Calculated properties

| formula | space group | system | theory | remark | result |
|---|---|---|---|---|---|
| MnRa2O3 | Pnma | - | r²SCAN+U | - | computed band gap 2.15 eV |
| Sr2La3In2TaO12 | P-1 | - | r²SCAN | - | volume 14.7 Å³/atom |
| rhodium metal | Fm-3m | - | r²SCAN | - | elongation of the equilibrium shape 1; flatness of the equilibrium shape 1; mean surface energy of the equilibrium shape 2.44 J/m²; formation energy of a 5 nm particle 0.265 eV per atom; sphericity of the equilibrium shape 0.95 |
| NaLaTe2 | R-3m | (0001) surface | band alignment in G0W0 (on r²SCAN's bands) | about 1.2 eV more on a face of like energy | ionisation energy by G0W0 4.59 eV; electron affinity by G0W0 at the most stable face 2.17 eV |
| Mn5Sc3Ti4O16 | P1 | - | r²SCAN+U | - | volume 11.9 Å³/atom |
| CoAlO3 | C2/m | - | r²SCAN | - | electronic permittivity by r2SCAN 5.18 |
| Ni2Zr2Hf(20-3) surface | C2/m | non-spin-polarized | r²SCAN | - | work function 3.34 eV |
| Al2GeS4(0001) surface | P31m | - | r²SCAN+rVV10 | from the mean of two unlike faces | semilocal ionisation energy 4.80 eV; semilocal electron affinity 3.36 eV |
| NaOH·H2O | Pbca | - | r²SCAN | - | exfoliation energy 9.4 meV/Å² |
| InScTe2(10-17) surface | R-3m | - | r²SCAN | - | surface energy 0.26 J/m2 |
| Rh2CoTi | P4/mmm | - | r²SCAN | - | shear modulus 96 GPa; Young's modulus 252 GPa |
| Sn2Co3Zr2 | P-4m2 | - | r²SCAN | the magnetic order is undecided | net magnetic moment 0.00 μB/atom |